crystal & space group & theory & result \\
\hline
Zr4Zn3 & I4/mmm, no. 139 & DFT-r2SCAN & mean imaginary dielectric constant ε₂ due to interband transitions at wavelengths of 800 to 2500 nm 39 \\
Ca2MnPd7P3 & I-4m2, no. 119 & DFT-r2SCAN & stiffness coefficient c11 188 GPa; stiffness coefficient c12 83.6 GPa; stiffness coefficient c13 104 GPa; stiffness coefficient c33 195 GPa; stiffness coefficient c44 45.8 GPa; stiffness coefficient c66 40.6 GPa \\